Computed values

Q: What does r2SCAN+U and HSE06 give for BaVOF4 (Fdd2)?
A: The highest polar longitudinal frequency is 1035 cm-1.

Q: What does r²SCAN give for Pd3Ca2O8 (C2/m)?
A: The rms displacement at 298 K (Ca, a) is 0.078 Å, the rms displacement at 298 K (Ca, b) is 0.078 Å, the rms displacement at 298 K (Ca, c) is 0.082 Å, the rms displacement at 298 K (Pd, a) is 0.067 Å, the rms displacement at 298 K (Pd, b) is 0.059 Å and the rms displacement at 298 K (Pd, c) is 0.058 Å.

Task: estimate the HSE06 + spin-orbit coupling result for hole carriers in PtBa8Si2O14 (C2/m) (remark: The holes are so heavy that they may hop rather than move in bands, which the calculation assumes).
Answer: Seebeck coefficient at 300 K (doping 1e+18 per cm³) 727 μV/K, Seebeck coefficient at 300 K (doping 1e+19 per cm³) 529 μV/K, Seebeck coefficient at 300 K (doping 1e+20 per cm³) 329 μV/K and Seebeck coefficient at 300 K (doping 1e+21 per cm³) 112 μV/K

Q: What does r²SCAN give for Gd3AlC (Pm-3m) (remark: without LO-TO splitting)?
A: The highest zone-center phonon frequency is 270 cm⁻¹.

Task: estimate the HSE06 + spin-orbit coupling result for CaBi4S7 (Cm).
Answer: undoped conductivity over relaxation time (600 K) 0.00024 ×10¹⁸ per Ω m s and undoped conductivity over relaxation time (900 K) 0.012 ×10¹⁸ per Ω m s

Q: What does r²SCAN give for IrCu2Ba2O6 (R-3m) (remark: has imaginary modes)?
A: The most imaginary phonon frequency is -90 cm-1.

Task: estimate the r²SCAN result for NdO2H2Cl (P2_1/m).
Answer: isochoric specific heat at 298 K 0.481 J/(g K)

Q: What does r2SCAN+rVV10 give for β-SeO2 (Pmc2_1)?
A: The percent change of axes for 1 percent of volume (a) is 0.13, the percent change of axes for 1 percent of volume (b) is 0.16 and the percent change of axes for 1 percent of volume (c) is 0.71.

Task: estimate the r²SCAN result for RhAsTe (P2_13) (300 K).
Answer: lattice thermal conductivity 19 W/(m K), isotopically pure lattice thermal conductivity 20 W/(m K), lattice thermal conductivity in 100 nm grains 10 W/(m K), lattice thermal diffusivity 9.9 mm²/s, isochoric heat capacity 1.95 MJ/(m³ K) and heat capacity weighted anharmonic linewidth percent of frequency 0.21

Q: What does r2SCAN + spin-orbit coupling give for negative charge carriers (e⁻) in LaB2C2 (P4/mbm) (remark: The undoped crystal's own electrons and holes change the coefficient by 10 μV/K or more up to 10²¹ per cm³ at 300 K, up to 10²¹ at 600 K and up to 10²¹ at 900 K, and the second set's often at heavier doping and lower temperature too. Those values hang on the overlap, and on giving electrons and holes the same relaxation time. r2SCAN can close a real gap)?
A: The Seebeck coefficient at 600 K (doping 1e+18 per cm³) is -8 μV/K, the Seebeck coefficient at 600 K (doping 1e+19 per cm³) is -8 μV/K, the Seebeck coefficient at 600 K (doping 1e+20 per cm³) is -7 μV/K and the Seebeck coefficient at 600 K (doping 1e+21 per cm³) is -7 μV/K.

Task: estimate the r²SCAN result for CoGe (Pnma) (300 K).
Answer: frequency below which heat is carried (50%) 97 cm-1 and frequency below which heat is carried (90%) 211 cm-1

Q: What does HSE06 + spin-orbit coupling give for hole carriers in ordered AgAlTe1.5Se0.5 (C2)?
A: The Seebeck coefficient at 900 K (doping 1e+18 per cm³) is 658 μV/K, the Seebeck coefficient at 900 K (doping 1e+19 per cm³) is 461 μV/K, the Seebeck coefficient at 900 K (doping 1e+20 per cm³) is 276 μV/K and the Seebeck coefficient at 900 K (doping 1e+21 per cm³) is 123 μV/K.